First-principles data

crystal  system  theory  remark  result
pyrrole adsorbed on dried amorphous SiO2, with strained, exposed Si and 1.4 free OH per nm²  non-dissociative adsorption, θ = 0.69 nm⁻²  r²SCAN+rVV10  this method missed its lab check; one small patch, and a learned potential made the glass; the surface is metastable, as it has a lower form  adsorption energy (negative if bound) -0.89 eV
SiH2(NEt2)2 adsorbed on amorphous Al2O3 with 7.2 OH per nm²  non-dissociative adsorption, θ = 0.45 nm⁻²  ωB97M-V//r²SCAN+rVV10  not checked against measurements; one small patch, and a learned potential made the glass; the surface is metastable, as it has a lower form  adsorption energy (negative if bound) -1.48 eV
atomic Cl adsorbate/Mo(111) system  -  optB88-vdW//rev-vdW-DF2  the same calculation in rev-vdW-DF2 missed its lab check  adsorption energy (negative if bound) -4.38 eV; formation energy (against HCl(g) and H2(g)) -2.18 eV
NH2 adsorbed on F-terminated Si(100)-(2×1) with one F per dimer atom  non-dissociative adsorption, θ = 0.85 nm⁻²  RPBE-D3//r²SCAN+rVV10  not checked against measurements; at best metastable, as a reacted form is lower in r2SCAN+rVV10; a bond of the surface opens  adsorption energy (negative if bound) -2.26 eV
B2H6 adsorbed on fluorinated monoclinic HfO2(-111), with 18.3 F per nm²  coverage 0.76 per nm², intact  rev-vdW-DF2//r²SCAN+rVV10  not checked against measurements; the surface is metastable, as it has a lower form  adsorption energy (negative if bound) -0.29 eV
Ru(EtCp)2 adsorbed on Ru(10-11)  -  RPBE//rev-vdW-DF2  the same calculation in rev-vdW-DF2 missed its lab check  adsorption energy (negative if bound) 0.57 eV; formation energy (against Ru(s), CH4(g) and H2(g)) 16.56 eV
HfF4 adsorption on diamond(100)-(2 × 1) with both dimer atoms each bearing one H  non-dissociative adsorption, θ = 0.99 nm⁻²  rev-vdW-DF2//r²SCAN+rVV10  not checked against measurements  adsorption energy (negative if bound) -0.23 eV
HF adsorbate on β-phase Si3N4(0001) with 6.0 F and 6.0 NH per nm²  non-dissociative adsorption, θ = 0.67 nm⁻²  HSE06-D3//r²SCAN+rVV10  not checked against measurements  adsorption energy (negative if bound) -0.31 eV
CO2 on Si0.5Ge0.5(100) where every dimer has OH on its Si atom and H on its Ge atom, these alternating sides along the row  non-dissociative adsorption, θ = 0.82 nm⁻²  RPBE-D3//r²SCAN+rVV10  not checked against measurements; one random arrangement of the alloy; at best metastable, as a reacted form is lower in r2SCAN+rVV10  adsorption energy (negative if bound) -0.27 eV